Computed values

1. Sr3CaSiI4 [C2/m, no. 12]: HSE06 under pressure (with r2SCAN+rVV10's cells and pressures) least direct HSE06 gap's slope with the logarithm of the volume 3.50 eV